Relaxed structures from a DFT study of these cases:
- C on Ga's site with added H near the interface of Al2O3 on GaN(0001)
- C on Ga's site near the interface of Al2O3 on GaN(0001)

They can include metastable forms and reference structures, such as a clean host or a free molecule. Learned potentials proposed many of the starting structures, and made any amorphous part.

A periodic cell (Al52CGa74H4N75O79, charge -3), relaxed in r2SCAN:
285
Lattice="11.4785 0 0 -0.4415 11.47 0 -0.3313 -0.3754 23.6772" pbc="T T T"
N 7.865 5.509 0.028
N 0.791 10.103 0.013
N 8.736 2.47 0.094
N 2.524 4.018 0.081
N 10.956 4.807 0.12
N 6.957 8.564 0.141
N 6.53 0.183 0.221
N 0.332 1.709 0.171
N 4.748 6.277 0.161
N 1.686 7.075 0.245
N 3.903 9.377 0.185
N 10.047 7.847 0.273
N 9.147 10.901 0.268
Ga 5.151 1.497 0.68
Ga 2.156 2.202 0.705
Ga 7.353 3.752 0.683
Ga 2.539 10.641 0.744
Ga 8.29 0.747 0.844
Ga 10.469 3.027 0.766
Ga 4.311 4.479 0.76
Ga 1.224 5.259 0.815
Ga 9.576 6.024 0.811
Ga 6.556 6.76 0.779
Ga 3.48 7.585 0.829
Ga 0.342 8.373 0.828
Ga 5.666 9.84 0.836
Ga 10.96 11.358 0.783
Ga 8.682 9.092 0.883
N 5.167 1.457 2.666
N 2.109 2.217 2.668
N 10.484 3.003 2.708
N 7.383 3.75 2.678
N 4.303 4.503 2.716
N 6.527 6.801 2.735
N 2.531 10.637 2.702
N 10.933 11.404 2.717
N 8.265 0.716 2.763
N 1.223 5.286 2.753
N 9.607 6.045 2.757
N 3.433 7.578 2.765
N 0.349 8.352 2.759
N 8.716 9.101 2.8
N 5.638 9.868 2.769
Ga 0.34 1.73 3.347
Ga 6.492 0.204 3.381
Ga 3.416 0.944 3.365
Ga 8.715 2.502 3.381
Ga 5.631 3.224 3.355
Ga 2.543 3.99 3.374
Ga 10.932 4.773 3.399
Ga 7.841 5.516 3.383
Ga 4.761 6.283 3.372
Ga 1.663 7.07 3.413
Ga 10.063 7.83 3.414
Ga 6.952 8.583 3.419
Ga 3.855 9.376 3.393
Ga 0.774 10.144 3.386
Ga 9.155 10.905 3.385
N 6.486 0.193 5.327
N 3.391 0.915 5.34
N 0.332 1.752 5.279
N 8.723 2.487 5.334
N 5.631 3.215 5.321
N 2.534 3.996 5.332
N 10.932 4.785 5.347
N 7.862 5.534 5.339
N 4.764 6.288 5.323
N 0.735 10.162 5.313
N 9.127 10.897 5.308
N 1.651 7.08 5.369
N 10.089 7.851 5.375
N 6.959 8.599 5.361
N 3.84 9.37 5.354
Ga 4.309 4.497 5.949
Ga 11.322 -0.015 5.977
Ga 8.257 0.698 5.982
Ga 5.147 1.435 5.991
Ga 2.078 2.206 5.986
Ga 10.492 2.995 5.99
Ga 7.395 3.751 5.98
Ga 1.216 5.282 5.996
Ga 9.627 6.071 6.006
Ga 6.534 6.806 5.969
Ga 3.438 7.563 5.964
Ga 0.37 8.416 6.019
Ga 8.745 9.121 5.989
Ga 5.621 9.883 5.977
Ga 2.465 10.606 6.003
N 11.182 0.115 7.808
N 8.187 0.704 7.933
N 5.058 1.39 7.947
N 2.07 2.185 7.949
N 10.474 3.055 7.945
N 7.384 3.765 7.936
N 4.308 4.49 7.895
N 6.56 6.823 7.913
N 3.466 7.531 7.906
N 8.78 9.117 7.938
N 5.613 9.882 7.928
N 1.219 5.291 7.964
N 9.667 6.148 7.963
N 0.556 8.584 8.033
N 2.308 10.415 8.015
Ga 8.72 2.467 8.539
Ga 5.6 3.189 8.536
Ga 4.802 6.269 8.505
Ga 7 8.625 8.533
Ga 9.171 10.935 8.533
Ga 6.45 0.208 8.604
Ga 0.284 1.69 8.57
Ga 2.557 3.963 8.555
Ga 10.906 4.807 8.602
Ga 7.887 5.564 8.575
Ga 1.735 7.055 8.615
Ga 3.875 9.295 8.567
Ga 3.284 0.826 8.664
Ga 10.175 7.938 8.669
C 1.117 9.809 8.659
N 0.733 10.193 9.838
N 4.824 6.286 10.425
N 8.731 2.447 10.489
N 5.62 3.2 10.476
N 2.608 3.925 10.521
N 7.867 5.533 10.542
N 7.03 8.65 10.469
N 3.895 9.315 10.484
N 9.19 10.886 10.492
N 6.454 0.245 10.574
N 3.344 0.789 10.614
N 0.322 1.642 10.579
N 10.891 4.744 10.582
N 1.752 6.96 10.565
N 10.221 7.816 10.614
Ga 7.393 3.716 11.048
Ga 1.24 5.182 11.026
Ga 10.47 2.927 11.126
Ga 4.377 4.534 11.072
Ga 6.547 6.851 11.076
Ga 3.52 7.537 11.117
Ga 8.833 9.105 11.092
Ga 5.646 9.893 11.069
Ga -0.492 11.252 11.066
Ga 8.276 0.663 11.178
Ga 5.051 1.483 11.23
Ga 2.098 2.146 11.173
Ga 9.605 6.07 11.286
Ga 2.399 10.332 11.293
Ga 0.623 8.375 11.402
H 8.341 0.614 12.714
O 7.304 3.345 12.889
O 4.821 4.811 12.9
O 1.13 4.979 12.872
O 6.611 7.339 12.852
O 3.893 7.444 12.93
O 9.077 8.964 12.937
O 5.372 9.91 12.897
O -0.17 10.673 12.904
O 4.614 2.081 13.035
O 1.816 2.387 13.016
O 10.397 2.985 13.084
O 9.041 6.114 13.153
O 2.626 10.894 13.179
O 0.188 7.788 13.319
Al 8.167 7.658 13.67
Al 5.62 3.383 13.754
Al 0.54 3.508 13.778
Al 5.318 8.291 13.815
Al 8.743 2.894 13.866
Al 4.015 5.996 13.974
Al 0.828 6.313 13.982
Al 10.607 9.203 14.008
Al 4.219 10.774 13.953
Al 1.144 11.2 14.226
Al 3.001 2.404 14.368
O 8.628 1.337 14.757
O 2.414 6.182 14.81
O -0.318 5.208 14.856
Al 9.327 5.717 14.926
O 6.972 8.582 14.866
O 5.505 0.455 14.975
O 0.373 0.831 15.018
O 4.112 3.751 14.996
O 4.288 9.346 15.004
O 5.096 6.802 15.09
O 9.588 7.602 15.135
O 8.948 3.993 15.187
O 0.708 9.73 15.215
O 9.459 10.243 15.172
Al 10.133 0.502 15.322
O 3.003 0.849 15.295
O 6.599 2.974 15.254
O 1.411 3.154 15.33
Al 6.995 1.161 15.569
O 7.52 5.911 15.697
Al 7.987 9.612 15.918
Al 6.504 7.298 16.146
Al 7.453 4.195 16.314
Al 4.459 0.855 16.486
Al 0.689 1.949 16.543
Al 2.386 6.489 16.545
O 7.253 11.065 16.517
Al -0.179 5.022 16.636
Al 4.347 4.005 16.735
Al 4.056 9.136 16.689
O 10.38 1.38 16.813
O 2.537 8.227 16.837
Al 0.97 9.189 16.863
O 9.717 5.803 16.975
O 0.734 6.421 16.983
Al 9.615 7.594 17.025
O 7.968 8.278 17.107
O 6.139 1.399 17.189
O 3.853 2.409 17.298
O 5.929 4.524 17.406
O 3.246 5.248 17.45
O 5.316 8.032 17.363
O 10.776 8.898 17.412
O 3.964 10.752 17.443
O -0.049 3.498 17.487
O 8.518 3.782 17.778
Al 7.17 0.344 18.042
Al 9.633 2.445 17.974
O 1.517 1.366 18.052
O 1.557 9.883 18.462
O 8.524 1.176 18.697
Al 9.065 5.333 18.69
Al 3.342 2.345 18.981
O 9.707 7.232 18.992
Al 5.067 7.676 19.08
Al 10.268 9.296 19.102
Al 1.527 0.001 19.187
Al 5.901 4.647 19.232
O 5.913 10.792 19.227
O 2.134 3.676 19.32
O 8.677 10.118 19.325
Al 4.093 10.668 19.343
O -0.633 11.015 19.294
Al 0.316 3.462 19.378
O 10.726 4.959 19.417
Al 2.931 5.324 19.381
O 4.653 6.016 19.447
O 3.742 8.824 19.388
O 10.582 2.181 19.495
O 1.693 6.654 19.476
O 3.405 0.623 19.58
Al 1.942 8.463 19.635
Al 9.86 0.498 19.66
O 4.816 3.282 19.691
O 7.552 5.212 19.704
Al -0.183 6.667 19.791
O 6.502 8.093 19.932
Al 7.115 9.683 19.852
O 0.122 8.507 20.055
O 1.581 -0.262 21.111
O 6.738 2.103 21.321
O 0.54 3.637 21.297
O 3.049 5.128 21.297
O 3.977 10.629 21.301
O 9.306 0.632 21.384
O 3.394 2.294 21.536
O 5.816 4.788 21.517
O 10.783 6.323 21.53
O 2.043 8.678 21.451
Al 5.244 2.948 21.575
O 8.974 3.866 21.567
O 7.239 9.766 21.618
Al 3.162 0.468 21.673
Al 7.614 5.143 21.664
O 8.024 6.935 21.714
O 4.82 7.656 21.724
O 10.022 9.273 21.707
Al 0.475 9.611 21.754
Al 8.349 2.143 21.892
Al 2.231 3.647 21.884
Al 10.615 4.529 21.926
Al 6.629 8.078 21.893
Al 4.477 5.905 21.981
Al 3.662 9.02 22.018
Al 9.635 7.535 22.129
Al 8.76 10.487 22.134
H -0.015 1.319 22.825
H 6.228 -0.223 22.877
H 1.356 6.72 22.901
N 3.09 0.519 23.633
N 5.257 2.878 23.632

A periodic cell (Al52CGa74H4N75O79, charge -2, net moment 1 μB), relaxed in r2SCAN:
285
Lattice="11.4785 0 0 -0.4415 11.47 0 -0.3313 -0.3754 23.6772" pbc="T T T"
N 7.86 5.511 0.03
N 0.79 10.103 0.024
N 8.733 2.471 0.098
N 2.518 4.019 0.086
N 10.952 4.806 0.128
N 6.956 8.568 0.148
N 6.527 0.184 0.23
N 0.33 1.708 0.181
N 4.742 6.279 0.168
N 3.899 9.377 0.192
N 1.68 7.078 0.255
N 10.044 7.849 0.28
N 9.149 10.903 0.275
Ga 5.147 1.498 0.685
Ga 2.153 2.204 0.714
Ga 7.348 3.753 0.682
Ga 8.288 0.747 0.848
Ga 10.465 3.026 0.772
Ga 4.308 4.48 0.761
Ga 1.221 5.262 0.821
Ga 9.57 6.026 0.815
Ga 6.551 6.763 0.781
Ga 3.474 7.587 0.839
Ga 0.338 8.376 0.84
Ga 5.66 9.841 0.843
Ga 2.537 10.641 0.755
Ga 10.96 11.356 0.796
Ga 8.68 9.096 0.89
N 5.16 1.458 2.672
N 2.102 2.218 2.678
N 10.481 3.001 2.714
N 7.378 3.751 2.676
N 4.296 4.507 2.718
N 6.519 6.804 2.736
N 2.521 10.638 2.715
N 10.932 11.4 2.73
N 8.263 0.715 2.768
N 1.217 5.292 2.759
N 9.601 6.048 2.763
N 3.423 7.583 2.777
N 0.342 8.357 2.773
N 8.711 9.105 2.81
N 5.627 9.87 2.777
Ga 6.487 0.204 3.38
Ga 3.409 0.943 3.376
Ga 0.333 1.726 3.359
Ga 8.708 2.504 3.379
Ga 5.624 3.227 3.351
Ga 2.536 3.994 3.374
Ga 10.926 4.774 3.398
Ga 7.832 5.518 3.379
Ga 4.752 6.288 3.374
Ga 1.653 7.076 3.429
Ga 10.057 7.833 3.424
Ga 6.942 8.586 3.42
Ga 3.844 9.381 3.41
Ga 0.77 10.143 3.411
Ga 9.155 10.908 3.398
N 6.482 0.195 5.326
N 0.319 1.741 5.296
N 8.714 2.49 5.331
N 5.622 3.222 5.314
N 2.524 4.005 5.331
N 10.925 4.784 5.346
N 7.846 5.537 5.334
N 4.75 6.297 5.326
N 0.729 10.158 5.346
N 9.132 10.905 5.326
N 3.38 0.915 5.355
N 1.634 7.091 5.392
N 10.079 7.854 5.391
N 6.943 8.604 5.362
N 3.819 9.381 5.378
Ga 4.3 4.504 5.943
Ga 11.325 -0.024 6.021
Ga 8.251 0.702 5.978
Ga 5.145 1.442 5.978
Ga 2.067 2.216 5.979
Ga 10.482 2.996 5.987
Ga 7.386 3.753 5.973
Ga 1.205 5.287 6
Ga 9.612 6.065 5.994
Ga 6.521 6.811 5.968
Ga 3.425 7.57 5.976
Ga 8.726 9.127 5.985
Ga 5.606 9.889 5.98
Ga 0.353 8.421 6.066
Ga 2.446 10.612 6.057
N 11.241 0.052 7.877
N 8.198 0.703 7.93
N 5.071 1.403 7.931
N 2.058 2.203 7.939
N 10.47 3.039 7.943
N 7.38 3.763 7.929
N 4.303 4.499 7.89
N 9.645 6.124 7.949
N 6.544 6.827 7.914
N 3.451 7.54 7.923
N 8.751 9.124 7.932
N 5.6 9.89 7.933
N 1.207 5.288 7.972
N 0.531 8.567 8.128
N 2.28 10.415 8.122
Ga 8.715 2.467 8.539
Ga 5.598 3.202 8.525
Ga 2.553 3.975 8.544
Ga 4.787 6.276 8.506
Ga 6.975 8.631 8.53
Ga 9.171 10.933 8.539
Ga 6.455 0.212 8.596
Ga 3.294 0.869 8.61
Ga 0.282 1.685 8.575
Ga 10.895 4.796 8.598
Ga 7.864 5.559 8.567
Ga 1.721 7.049 8.619
Ga 10.113 7.914 8.621
Ga 3.867 9.306 8.579
C 1.129 9.748 8.779
N 0.897 9.947 10.22
N 4.792 6.305 10.43
N 8.734 2.449 10.489
N 5.621 3.231 10.467
N 2.606 3.955 10.509
N 7.826 5.532 10.537
N 6.995 8.661 10.468
N 3.89 9.334 10.509
N 9.198 10.879 10.498
N 6.462 0.256 10.563
N 3.384 0.898 10.557
N 0.332 1.63 10.582
N 10.878 4.746 10.582
N 1.726 6.994 10.597
N 10.094 7.773 10.564
Ga 7.392 3.715 11.048
Ga 1.23 5.186 11.022
Ga 10.474 2.917 11.132
Ga 4.372 4.55 11.081
Ga 6.517 6.862 11.076
Ga 3.506 7.559 11.128
Ga 8.777 9.117 11.091
Ga 5.647 9.916 11.097
Ga -0.475 11.229 11.077
Ga 8.285 0.667 11.18
Ga 5.101 1.522 11.214
Ga 2.091 2.191 11.153
Ga 0.378 8.222 11.235
Ga 2.558 10.566 11.153
Ga 9.548 6.026 11.284
H 8.332 0.601 12.715
O 6.567 7.369 12.848
O 7.31 3.341 12.884
O 4.813 4.81 12.917
O 1.147 4.965 12.861
O 3.874 7.489 12.934
O 9.061 8.938 12.923
O 5.33 9.978 12.913
O -0.149 10.563 12.889
O 4.643 2.04 13.019
O 1.838 2.375 12.996
O 2.571 10.795 13.043
O 10.416 2.979 13.089
O 9.018 6.117 13.151
O 0.224 7.793 13.165
Al 8.126 7.652 13.659
Al 5.626 3.365 13.763
Al 0.569 3.495 13.773
Al 5.288 8.364 13.824
Al 8.753 2.901 13.87
Al 0.849 6.325 13.936
Al 4.029 6.041 13.955
Al 10.583 9.148 14.011
Al 4.141 10.864 13.971
Al 1.125 11.099 14.186
Al 3.019 2.346 14.347
O 8.665 1.338 14.748
O -0.286 5.228 14.846
O 2.422 6.186 14.79
Al 9.349 5.731 14.917
O 6.967 8.608 14.859
O 5.572 0.459 14.98
O 0.419 0.76 15.03
O 4.139 3.665 14.99
O 4.241 9.401 15
O 5.084 6.846 15.093
O 9.655 7.619 15.107
O 3.116 0.705 15.155
O 6.645 2.976 15.245
O 8.973 4.011 15.179
O 0.715 9.629 15.188
O 9.463 10.238 15.153
Al 10.16 0.491 15.315
O 1.45 3.086 15.311
Al 7.044 1.17 15.578
O 7.529 5.934 15.667
Al 7.993 9.628 15.912
Al 6.509 7.316 16.139
Al 7.471 4.212 16.3
Al 4.525 0.833 16.481
Al 0.694 1.944 16.549
Al 2.406 6.483 16.532
O 7.292 11.082 16.536
Al -0.168 5.052 16.637
Al 4.353 3.971 16.721
Al 4.066 9.146 16.688
O 10.397 1.403 16.791
O 2.569 8.214 16.846
Al 0.98 9.138 16.86
O 9.722 5.821 16.955
O 0.744 6.462 16.965
Al 9.634 7.608 17.019
O 7.986 8.278 17.079
O 6.173 1.414 17.196
O 3.851 2.363 17.264
O 5.934 4.519 17.383
O 3.244 5.217 17.427
O 5.336 8.055 17.363
O 10.776 8.917 17.413
O -0.014 3.518 17.469
O 3.99 10.756 17.457
O 8.535 3.797 17.766
O 1.543 1.353 18.039
Al 9.644 2.455 17.967
Al 7.191 0.354 18.058
O 1.563 9.866 18.453
O 8.546 1.191 18.701
Al 9.068 5.348 18.685
Al 3.326 2.324 18.95
O 9.71 7.234 18.984
Al 5.075 7.682 19.077
Al 10.276 9.307 19.105
Al 1.542 -0.014 19.181
Al 5.899 4.644 19.211
O 5.928 10.806 19.242
O 2.138 3.667 19.314
O 8.686 10.126 19.334
O -0.621 11.023 19.294
Al 0.323 3.482 19.374
O 10.731 4.97 19.399
Al 2.94 5.314 19.376
O 4.655 6.017 19.423
O 3.752 8.828 19.401
Al 4.108 10.669 19.358
O 10.606 2.19 19.48
O 1.698 6.647 19.472
O 3.406 0.616 19.587
Al 1.95 8.457 19.638
Al 9.878 0.511 19.667
O 4.805 3.281 19.666
O 7.549 5.212 19.695
Al -0.18 6.671 19.794
O 6.505 8.1 19.937
Al 7.124 9.689 19.863
O 0.125 8.506 20.057
O 1.586 -0.269 21.116
O 6.735 2.107 21.319
O 0.542 3.652 21.296
O 3.055 5.125 21.294
O 3.982 10.631 21.315
O 9.317 0.64 21.39
O 3.398 2.294 21.546
O 5.81 4.787 21.515
O 10.778 6.321 21.531
O 2.045 8.67 21.457
Al 5.237 2.949 21.566
O 8.974 3.868 21.568
O 7.247 9.768 21.628
Al 3.163 0.468 21.681
Al 7.609 5.144 21.658
O 8.023 6.934 21.717
O 4.824 7.654 21.73
O 10.029 9.275 21.715
Al 0.479 9.608 21.762
Al 8.346 2.146 21.894
Al 2.233 3.648 21.886
Al 10.614 4.531 21.935
Al 6.631 8.081 21.898
Al 4.476 5.905 21.988
Al 3.663 9.018 22.023
Al 9.634 7.537 22.134
Al 8.768 10.491 22.139
H -0.018 1.314 22.836
H 6.224 -0.224 22.886
H 1.351 6.728 22.912
N 3.085 0.52 23.643
N 5.254 2.879 23.637

A periodic cell (Al52CGa74H4N75O79, charge -1), relaxed in r2SCAN:
285
Lattice="11.4785 0 0 -0.4415 11.47 0 -0.3313 -0.3754 23.6772" pbc="T T T"
N 7.859 5.513 0.044
N 0.787 10.106 0.033
N 8.733 2.473 0.11
N 2.517 4.022 0.093
N 10.95 4.807 0.133
N 6.525 0.187 0.24
N 0.329 1.711 0.194
N 4.74 6.281 0.178
N 6.954 8.57 0.155
N 3.896 9.379 0.195
N 1.678 7.081 0.261
N 10.041 7.85 0.286
N 9.145 10.905 0.279
Ga 5.145 1.499 0.693
Ga 2.152 2.209 0.721
Ga 7.347 3.755 0.688
Ga 10.464 3.03 0.78
Ga 4.306 4.482 0.767
Ga 1.219 5.264 0.823
Ga 9.571 6.026 0.819
Ga 6.551 6.766 0.784
Ga 3.472 7.591 0.841
Ga 0.334 8.378 0.842
Ga 5.657 9.842 0.844
Ga 2.535 10.643 0.756
Ga 10.956 11.358 0.799
Ga 8.287 0.748 0.854
Ga 8.678 9.098 0.892
N 5.158 1.458 2.681
N 2.102 2.224 2.686
N 10.482 3.006 2.723
N 7.378 3.752 2.684
N 4.293 4.506 2.723
N 6.52 6.806 2.738
N 2.52 10.642 2.714
N 10.931 11.405 2.732
N 8.262 0.717 2.774
N 1.217 5.295 2.76
N 9.602 6.047 2.767
N 3.421 7.586 2.777
N 0.339 8.359 2.772
N 8.708 9.108 2.811
N 5.625 9.872 2.777
Ga 6.486 0.204 3.387
Ga 3.406 0.945 3.381
Ga 0.333 1.727 3.366
Ga 8.71 2.506 3.385
Ga 5.623 3.229 3.354
Ga 2.532 4.001 3.384
Ga 10.93 4.779 3.41
Ga 7.832 5.521 3.381
Ga 4.753 6.289 3.369
Ga 1.65 7.08 3.431
Ga 10.054 7.836 3.424
Ga 6.939 8.59 3.423
Ga 3.842 9.385 3.41
Ga 0.769 10.146 3.413
Ga 9.155 10.909 3.403
N 6.479 0.196 5.329
N 3.378 0.925 5.349
N 0.32 1.744 5.298
N 8.716 2.494 5.333
N 5.621 3.225 5.313
N 2.518 4.018 5.337
N 7.844 5.538 5.331
N 4.753 6.296 5.311
N 0.727 10.163 5.335
N 9.132 10.907 5.327
N 10.931 4.793 5.355
N 1.631 7.101 5.379
N 10.066 7.854 5.378
N 6.934 8.609 5.359
N 3.815 9.388 5.363
Ga 4.299 4.51 5.942
Ga 11.332 -0.028 6.03
Ga 8.251 0.702 5.981
Ga 5.142 1.444 5.98
Ga 2.067 2.225 5.985
Ga 10.487 3.002 5.992
Ga 7.386 3.756 5.973
Ga 1.209 5.312 6.03
Ga 9.609 6.07 5.995
Ga 6.519 6.813 5.967
Ga 3.427 7.573 5.962
Ga 8.719 9.128 5.986
Ga 5.593 9.888 5.995
Ga 0.339 8.429 6.069
Ga 2.44 10.617 6.067
N 11.242 0.056 7.88
N 8.194 0.707 7.926
N 5.072 1.41 7.926
N 2.057 2.228 7.936
N 10.476 3.054 7.941
N 7.381 3.762 7.922
N 4.309 4.496 7.882
N 9.635 6.122 7.944
N 6.551 6.823 7.907
N 3.488 7.523 7.88
N 8.723 9.129 7.925
N 5.578 9.884 7.938
N 1.224 5.338 7.994
N 0.426 8.533 8.054
N 2.322 10.473 8.066
Ga 8.72 2.47 8.532
Ga 5.598 3.201 8.519
Ga 2.548 4.004 8.539
Ga 4.793 6.273 8.493
Ga 6.954 8.637 8.526
Ga 9.172 10.931 8.532
Ga 6.447 0.203 8.588
Ga 3.283 0.868 8.596
Ga 0.286 1.687 8.568
Ga 10.912 4.819 8.591
Ga 7.865 5.558 8.561
Ga 10.099 7.925 8.605
Ga 3.799 9.295 8.597
Ga 1.744 7.191 8.658
C 1.425 9.424 8.902
N 0.919 9.905 10.258
N 4.792 6.306 10.419
N 3.382 0.896 10.547
N 8.736 2.455 10.478
N 5.621 3.234 10.456
N 2.607 3.955 10.502
N 7.825 5.532 10.527
N 6.999 8.66 10.463
N 3.918 9.342 10.526
N 9.196 10.881 10.488
N 6.468 0.261 10.553
N 0.334 1.636 10.57
N 10.879 4.748 10.574
N 1.728 6.978 10.632
N 10.092 7.771 10.555
Ga 7.391 3.716 11.041
Ga 1.232 5.183 11.021
Ga -0.456 11.21 11.03
Ga 2.096 2.189 11.145
Ga 10.477 2.918 11.121
Ga 4.372 4.552 11.071
Ga 6.516 6.864 11.071
Ga 3.51 7.567 11.122
Ga 8.78 9.118 11.084
Ga 5.661 9.92 11.1
Ga 8.29 0.671 11.171
Ga 5.102 1.52 11.199
Ga 0.376 8.213 11.238
Ga 2.568 10.56 11.154
Ga 9.547 6.029 11.27
H 8.341 0.618 12.707
O 6.576 7.365 12.843
O 7.311 3.347 12.874
O 4.801 4.806 12.908
O 1.141 4.956 12.859
O 3.884 7.495 12.927
O 9.065 8.939 12.914
O 5.35 9.986 12.918
O -0.148 10.567 12.88
O 4.655 2.031 13.001
O 1.84 2.37 12.988
O 2.578 10.791 13.04
O 10.415 2.981 13.075
O 9.031 6.117 13.134
O 0.228 7.796 13.152
Al 8.135 7.652 13.655
Al 5.624 3.359 13.753
Al 0.567 3.488 13.765
Al 5.298 8.367 13.819
Al 8.751 2.899 13.864
Al 4.031 6.048 13.946
Al 0.85 6.324 13.926
Al 10.586 9.16 14
Al 4.148 10.865 13.968
Al 1.125 11.097 14.178
Al 3.01 2.343 14.35
O 8.668 1.337 14.745
O -0.285 5.236 14.844
O 2.424 6.189 14.78
Al 9.353 5.729 14.906
O 6.971 8.605 14.855
O 5.571 0.463 14.979
O 0.421 0.759 15.031
O 4.14 3.652 14.983
O 4.247 9.401 14.996
O 5.087 6.843 15.089
O 9.652 7.616 15.098
O 9.464 10.238 15.149
O 3.115 0.704 15.152
O 6.65 2.977 15.234
O 8.978 4.01 15.172
O 0.714 9.626 15.183
Al 10.162 0.491 15.316
O 1.446 3.085 15.306
Al 7.046 1.171 15.575
O 7.534 5.934 15.659
Al 7.993 9.629 15.909
Al 6.511 7.314 16.134
Al 7.475 4.212 16.291
Al 4.526 0.833 16.478
Al 2.41 6.485 16.524
O 7.292 11.082 16.535
Al 0.694 1.947 16.551
Al -0.165 5.057 16.633
Al 4.351 3.971 16.713
Al 4.069 9.148 16.683
O 10.398 1.407 16.792
O 2.573 8.216 16.845
Al 0.98 9.134 16.856
O 9.725 5.821 16.961
O 0.748 6.467 16.96
Al 9.633 7.607 17.011
O 7.987 8.279 17.077
O 6.173 1.417 17.193
O 3.85 2.364 17.262
O 5.933 4.52 17.374
O 3.242 5.217 17.424
O 5.337 8.054 17.362
O 10.777 8.914 17.412
O -0.007 3.526 17.473
O 3.989 10.757 17.458
O 8.533 3.798 17.765
O 1.547 1.36 18.047
Al 9.638 2.453 17.969
Al 7.188 0.355 18.057
O 1.561 9.864 18.456
O 8.544 1.188 18.706
Al 9.067 5.348 18.686
Al 3.318 2.322 18.943
O 9.709 7.234 18.991
Al 5.074 7.682 19.075
Al 10.275 9.305 19.101
Al 1.54 -0.014 19.183
Al 5.897 4.641 19.196
O 5.926 10.808 19.245
O 2.139 3.667 19.327
O -0.622 11.023 19.297
Al 0.321 3.482 19.374
O 10.725 4.967 19.418
Al 2.938 5.316 19.376
O 4.655 6.015 19.427
O 3.751 8.828 19.415
O 8.687 10.124 19.353
Al 4.106 10.67 19.358
O 10.602 2.191 19.483
O 1.693 6.647 19.477
O 3.403 0.617 19.597
Al 1.947 8.457 19.642
Al 9.877 0.511 19.671
O 4.806 3.28 19.671
O 7.543 5.206 19.701
Al -0.185 6.672 19.801
O 6.5 8.101 19.945
Al 7.12 9.691 19.866
O 0.12 8.51 20.066
O 1.582 -0.266 21.127
O 6.73 2.104 21.341
O 0.54 3.645 21.307
O 3.052 5.129 21.304
O 3.981 10.634 21.326
O 9.32 0.643 21.401
O 5.806 4.785 21.537
O 10.777 6.324 21.543
O 2.04 8.669 21.465
O 3.403 2.296 21.563
Al 5.234 2.952 21.565
O 8.969 3.868 21.581
O 7.242 9.769 21.636
Al 3.162 0.47 21.682
Al 7.604 5.142 21.657
O 8.018 6.932 21.727
O 4.822 7.653 21.744
O 10.028 9.275 21.733
Al 0.476 9.608 21.763
Al 8.344 2.146 21.902
Al 2.233 3.649 21.887
Al 10.612 4.531 21.933
Al 6.627 8.082 21.898
Al 4.474 5.905 21.994
Al 3.66 9.018 22.022
Al 9.63 7.537 22.139
Al 8.764 10.491 22.14
H -0.018 1.321 22.85
H 6.221 -0.219 22.896
H 1.349 6.731 22.918
N 3.083 0.525 23.655
N 5.253 2.879 23.657
